DFT results

Calculations on gas-phase ligand exchange between AlH(CH3)2 and SiF4 to form AlH(CH3)F and SiF3CH3 with r2SCAN-D4//ωB97X-D3(BJ) (remark: not checked against measurements) yield an enthalpy of activation at 298 K (singlet pathway, from separated reactants) of 20.7 kJ/mol.
With r2SCAN-D4//ωB97X-D3(BJ), we obtain for the gas-phase ligand exchange SiH3N(CH3)2 + TiCl4 → SiH2ClN(CH3)2 + TiHCl3 (remark: not checked against measurements; the saddle lies below the separated products) an enthalpy of activation at 298 K (singlet pathway, from separated reactants) of 48.5 kJ/mol.